C15 Co2Nb (space group #227) by HSE06 hybrid DFT -> electronic density of states near the Fermi level (within about 0.2 eV) 0.883 states/eV per atom